formula; symmetry; case; theory; 50% thermal conductivity accumulation frequency [cm⁻¹]; 90% thermal conductivity accumulation frequency [cm⁻¹]
monoclinic KSmP2S6; No. 4; 300 K; r²SCAN; 31; 59